Computed values

1. gaseous SnCl2(CO), name: carbonyldichlorotin: ωB97X-D3(BJ) stockholder (Hirshfeld) charge on Sn 0.42 e, Hirshfeld atomic charge of each Cl -0.26 e, Hirshfeld charge of the carbonyl ligand 0.10 e
2. gaseous SnEt2Cl, name: chlorodiethyltin: ωB97X-D3(BJ) stockholder (Hirshfeld) charge on Sn 0.40 e, net charge on each ethyl moiety from Hirshfeld population analysis -0.07 e, stockholder (Hirshfeld) charge on Cl -0.26 e, Hirshfeld spin on Sn 0.66, Hirshfeld spin population on each ethyl ligand 0.14, Hirshfeld spin on Cl 0.07